Simulation summary

Q: What does r2SCAN+rVV10 give for the reaction O-H* + TiCp2Cl2 → O-Ti(C5H5)2Cl* + HCl (first ligand exchange) on hydroxylated anatase TiO$_2$(001) surface with a terminal OH density of 4.7 nm⁻² (1.28 nm² simulation cell)?
A: The bond distance of the new Ti-O bond in the product state is 1.88 angstrom.